First-principles data

compound	symmetry	theory	density of states within about 0.2 eV of the Fermi energy [states/eV per atom]	average vF [10⁵ m/s]
ZrCu2Cd	#225	DFT-PBE	0.354	5.366